Calculated properties

We ran mBEEF on a sheet of LuOBr (two layers, turned 180°, Br over O) and found that its electron affinity is 3.19 eV.
We ran SCAN on a sheet of ordered In0.5Ga0.5Se (two layers, parallel, Se over Ga) (remark: doubtful) and found that its electron affinity is 4.19 eV.
When a sheet of SiS2 (two layers, parallel, S over S) is calculated with PBEsol+D3(BJ), the electron affinity is 5.10 eV.
When a sheet of SiP (two layers, turned 180°, P over Si) is calculated with HSEsol, the electron affinity is 4.44 eV.
When a sheet of NpO2F2 is calculated with BEEF-vdW, the electron affinity is 7.55 eV.
When a sheet of Sc2Se3 (two layers, parallel, Se over Sc) is calculated with rev-vdW-DF2, the electron affinity is 5.16 eV.
When a sheet of GaSe (two layers, parallel, Se over Se) is calculated with r2SCAN+D3(BJ), the electron affinity is 3.73 eV.
When a sheet of Po2Bi2S (two layers, parallel, Po over Bi) is calculated with MS0, the electron affinity is 4.40 eV.